Computed values

Formula  Symmetry  System  Method  Remark  Result
wurtzite AlN  P63mc  nickel substitutional on aluminum, q = -2, S = 1/2, no electron-phonon scattering, defect density 1e20 cm⁻³, orientational average  HSE06 (partly with r²SCAN force constants) + T-matrix and Boltzmann transport  the same calculation in r2SCAN missed its lab check on dopants that give free carriers; leaves out scattering by the defect's spin or reorientation; rough, as an atom is too loosely held to be harmonic  phonon thermal conductivity at room temperature with the defect's mass mismatch but unchanged force constants 218 W m-1 K-1
individual Ti adatom on Al(111) at +1.5% (tensile) in-plane biaxial strain  -  -  transition-state theory on r²SCAN+rVV10  not checked against measurements; only a scale, as the barrier is under 3 kT  hopping rate per path in the easiest direction at 400 °C 1.8e+11 s⁻¹
atomic O adsorbate on the Ru(10-11) slab  -  O coverage 1.5 atoms/nm², lowest-energy site  RPBE on rescaled rev-vdW-DF2 geometries  the same calculation in rev-vdW-DF2 missed its lab check on pure metals  binding energy of O on the surface with respect to gaseous H2O − H2 (negative when exothermic) -0.29 eV
zincblende GaP  -  oxygen substitutional on phosphorus paired with a silicon substitutional on gallium, charge -1, spin 1/2, about C1 symmetry, nucleus: O with 1 Si at 1.60 Å and 1 Ga at 1.94 Å, part of the defect, 2.87 Å from the atom with the most spin  HSE06  this charge is never the stable one; rough, as it's sensitive to the k-mesh  smallest-magnitude principal value of the ¹⁷O hyperfine tensor -4.51 MHz; intermediate-magnitude principal value of the ¹⁷O hyperfine tensor -5.61 MHz; ¹⁷O principal hyperfine coupling constant (largest in magnitude) -14.2 MHz; core-polarization contribution to the ¹⁷O isotropic hyperfine coupling constant 2.74 MHz
clean InAs(001)-(2×4)β2  -  reaction Ga(CH3)3(g) → Ga(CH3)2* + CH3* (dissociative adsorption; Ga(CH3)2 goes to the As atom and CH3 to the In atom) at a threefold atom at the trench's edge and the dimer atom that it bears (bare In and bare As), 2.96 nm² supercell  rev-vdW-DF2//r²SCAN+rVV10  not checked against measurements  adsorption energy prior to reaction, negative for binding -0.56 eV; reaction energy with the separated reactants as the zero of energy, to the product -0.92 eV
SiH3CH3(ads) → CH3(ads) + SiH3(ads) on Mo3Si(110) (Si termination, I precoverage 5.9 nm⁻²)  -  supercell area of 1.35 nm²  rev-vdW-DF2  this method missed its lab check on clean surfaces' barriers; an adsorbed state may be short-lived; the layer rearranges into a higher form than its reference, and a lower one may exist  Ea,rev (from separately adsorbed products) 0.26 eV
reaction Co(Me-amd)2* → Co(CH3NC(CH2)NCH3)(Me-amd)* + H* on Si-terminated CoSi2(111) precovered with 5.4 CH3 per nm²  -  1.49 nm² cell, Me-amd: N,N'-dimethylacetamidinate  rev-vdW-DF2  this method missed its lab check on clean surfaces' barriers; the surface itself rearranges; an adsorbed state may be short-lived  intrinsic activation energy of the surface step, from the adsorbed reactant 1.35 eV
aqueous conversion of [Co(C3H2O4)(OH)(H2O)3] (octahedral, singlet, ligand bound by 2 carboxyl O) to [Co(C3H2O4)(OH)(H2O)3] (octahedral, quintet, ligand bound by 2 carboxyl O)  -  ligand, in any protonation state: malonate  r²SCAN-D4/SMD//B3LYP-D4 with no outer waters  not checked against measurements  standard Gibbs free energy change at 25 °C 16.2 kJ mol⁻¹
amorphous gallium zinc oxide with an atomic Ga:Zn ratio of 2:1  -  Zn atom (neighbours O at 1.89, 2.00, 2.00 and 2.11 Å; nearest metal Ga at 3.11 Å; 5.13 Å from the defect) at an O vacancy holding one H (charge 0; as H on metal; the missing O was bonded to 3 Ga; nearest metals Ga at 2.2 Å, Ga at 2.3 Å, Ga at 2.4 Å, Ga at 2.7 Å and Zn at 3.0 Å)  r²SCAN  not checked against measurements; a learned potential made the glass; the isotropic part lacks core polarization; this form is never the stable one in HSE06  zinc-67 isotropic hyperfine constant 18.4 MHz; smallest-magnitude principal value of the ⁶⁷Zn hyperfine tensor 18.0 MHz; intermediate-magnitude principal value of the ⁶⁷Zn hyperfine tensor 18.4 MHz; largest-magnitude principal value of the ⁶⁷Zn hyperfine tensor 18.9 MHz
O vacancy near the interface in ZrO2/SiO2/Si(001)  -  0.1 Å into amorphous ZrO2 from interface 3 (the second SiO2/ZrO2 interface), site bonded to 1 Si + 2 Zr  HSE06  one site in one model; a lower structure may be missing; this method missed its lab check  E(+2/0) − EV, with EV of Si 0.19 eV; trap level depth Ec − Et for the +2/0 transition, relative to Ec of silicon 0.94 eV; ε(+2/0) − E_VBM, a-ZrO2 3.48 eV; (+2/0) charge transition level below the CBM of amorphous ZrO2 1.58 eV; ε(+2/0) − E_VBM, a-SiO2 4.04 eV; (+2/0) charge transition level below the CBM of amorphous SiO2 3.44 eV
amorphous In-Ga-Zn-O (In:Ga:Zn = 10:1:1)  -  O atom (bonded to 3 In and 1 Zn at 1.95 to 2.56 Å), defect-free, melt-quenched sample 7  r²SCAN with semicore states  such values missed their lab check; a learned potential made the glass  ¹⁷O C_Q 2.10 MHz
near-interface H interstitial in GeO2/Ge(001)  -  depth 0.3 Å in amorphous GeO2 measured from interface 1, 1 O bonds in the +1 charge state, 1 Ge bonds in the -1 charge state, EF at VBM(Ge), chemical potential from isolated H2  HSE06  one site in one model; not checked against measurements  E^f (q = +1) 0.11 eV
theta-Al2O3  -  hafnium substitutional on aluminum paired with a vacancy on the aluminum sublattice, charge -1, spin 1/2, on the Al site with 4 O at a mean 1.77 Å and the Al site with 6 O at a mean 1.93 Å, about Cs symmetry, nucleus: O with 4 Al at 1.80 to 2.07 Å, 2.62 Å from the atom with the most spin, mean of 2 alike  r²SCAN on HSE06 geometries  in a test radical the isotropic part was over 25% off the all-electron value  ¹⁷O isotropic hyperfine coupling constant -8.53 MHz; A_dip(¹⁷O) (A∥ = A_iso + 2A_dip) -6.87 MHz
initially clean Si(111)-(2×2) adatom–rest-atom surface after adsorption of 2.6 Br atoms per nm²  -  removal of one surface atom as SiBr2(g), 1.53 nm² supercell  HSE06//r²SCAN+rVV10  not checked against measurements; an upper bound  energy required for removal at the least strongly held site found, any ligands being taken from the surface 4.00 eV
Si3H8 on Ni/Si-terminated NiSi(111) with preadsorbed acac (1.9 nm⁻²)  -  1.54 nm² cell, acac: acetylacetonate  rev-vdW-DF2  an adsorbed state may be short-lived  longest silicon-hydrogen bond length in the adsorbate 1.50 Å; maximum Si-Si bond length within the adsorbate 2.35 Å
SiBrCl* ⟶ SiBr* + Cl* on the Si-terminated ZrSi2(021) surface (c < a < b)  -  -  r²SCAN+rVV10//rev-vdW-DF2  not checked against measurements  surface reaction energy ΔE, each adsorbate in its own cell -0.91 eV
Al1 Ti1  P4/mmm  L1_0 phase under (001) equibiaxial tension with the out-of-plane stress relaxed  r²SCAN  run without spin, though a magnetic state lies lower at the highest stress; past the first instability in r2SCAN  strain energy Es at biaxial strain ε = 8% 88.2 meV atom⁻¹; strain energy Es at biaxial strain ε = 9% 105.9 meV atom⁻¹; strain energy Es at biaxial strain ε = 10% 121.8 meV atom⁻¹
initially bare TiO2-terminated tetragonal SrTiO3(001) surface with 2 F in place of each of 9.9 O per nm²  -  1.21 nm² supercell  r²SCAN+rVV10  a rebuilt layer, which a real surface needn't reach; from a provisional projection; the slab may be too thin  mean F-Ti ICOHP (added F bonded to 2 Sr and 1 Ti, with at least one of those over 0.6 Å above it) -4.04 eV; mean F-Ti bond order ICOBI (added F bonded to 2 Sr and 1 Ti, with at least one of those over 0.6 Å above it) 0.52; mean F-Sr ICOHP (added F bonded to 2 Sr and 1 Ti, with at least one of those over 0.6 Å above it) -0.61 eV; mean F-Sr bond order ICOBI (added F bonded to 2 Sr and 1 Ti, with at least one of those over 0.6 Å above it) 0.06
HCOOH* → CHOH* + O* on Mo(321) precovered with 1.2 C6H6/nm²  -  supercell area of 1.67 nm²  harmonic transition-state theory on rev-vdW-DF2  this method missed its lab check on clean surfaces' barriers  log₁₀ of the forward rate constant kf (s⁻¹) at 200 °C 8.1; log₁₀ of the forward rate constant kf (s⁻¹) at 300 °C 8.9; log₁₀ of the forward rate constant kf (s⁻¹) at 400 °C 9.5; log₁₀(k_−1/s⁻¹), reverse step, per site with θ = 1 for each reacting adsorbate, T = 300 °C -1.7
Pt(111) with a quarter monolayer of O adsorbed at fcc hollows in a (2×2) pattern  -  Pt atom (in C9H15Pt; bonded to 8 C) of the adsorbed product of the step Pt(MeCp)Me3 → C9H15Pt* + H* (Pt(MeCp)Me3 dissociates at a C-H bond of the ring's methyl), surface coverage 0.94 nm⁻²  r²SCAN ΔSCF on r²SCAN+rVV10 geometries  its lab check passed, but had no case like this; the program warned about the relaxation's electronic state; the product may have lower forms; less sure for a transition metal in a compound  Pt 4f7/2 core-level binding energy relative to EF (calibrated against one experimental peak) 73.08 eV; ΔEB(Pt 4f7/2) relative to the substrate line 2.02 eV; initial-state contribution to the Pt 4f7/2 core-level shift relative to the substrate peak 0.72 eV; Pt 4f7/2 core-level shift from the substrate line (final-state part only) 1.30 eV
W_6 cluster on the clean m-ZrO2(-111) surface  -  lowest-energy isomer identified, without surface reaction  r²SCAN+rVV10  this method missed its lab check; rests on an intact structure that is metastable against reacting with the surface  energy gain per atom on clustering of isolated adatoms (positive if clustering is favourable) 3.04 eV; reaction energy for cluster(N) → cluster(N−1) + isolated adatom, all adsorbed 3.79 eV; formation energy per atom relative to the bulk metal 2.87 eV; E_bind per atom, free-atom reference (positive = stable) 5.48 eV; ΔE of fission into supported clusters of size 4 and 2 4.50 eV; ΔE of fission into supported clusters of size 3 and 3 4.99 eV
pristine (110) surface of rutile SnO2  -  ordered monolayer of the phosphonic acid C4H11O3P (R-PO(OH)2 → RPO3H* + H*, R = butyl, H* on a surface anion), 2.33 molecules/nm², 1 per cell  rev-vdW-DF2  this kind of calculation missed its lab check; sensitive to the slab's thickness; such tilts were far too large; protons moved, so the layer isn't quite the equation's product  chain tilt θt away from the perpendicular to the surface 86 deg
α-quartz SiO2  P3221  Ag on Si's site, net spin 1 μB at charge -2 and 0 μB at charge -3, in a metastable form at charge -3  DD-r²SCAN  an unsure charge correction; one vibration describes it poorly; such values missed their lab check  Huang–Rhys factor in charge state -2, starting from the geometry of charge state -3 81; energy of the effective phonon mode at charge -2, 1D configuration coordinate for the -2/-3 transition 23 meV; Huang–Rhys factor in charge state -3, starting from the geometry of charge state -2 41; energy of the effective phonon mode at charge -3, 1D configuration coordinate for the -2/-3 transition 33 meV; emission FWHM at 0 K for electron capture in charge state -2 0.52 eV; photoluminescence linewidth at 0 K for recombination of a valence-band hole with the defect in charge state -3 0.52 eV
ordered Hf0.5Zr0.5O2  Pc  lanthanum substitutional on hafnium paired with a hydrogen interstitial defect, polar orthorhombic phase, Hf and Zr in alternate (001) planes, charge +1, spin 1/2, about C1 symmetry, nucleus: Zr with 7 O at 2.01 to 2.35 Å, 2.11 Å from the atom with the most spin  r²SCAN on HSE06 geometries  a lower, rearranged state exists; the isotropic part is numerically unsure by about 3 MHz; the isotropic part lacks core polarization; in a test radical the isotropic part was over 25% off the all-electron value  isotropic ⁹¹Zr HFCC 11.7 MHz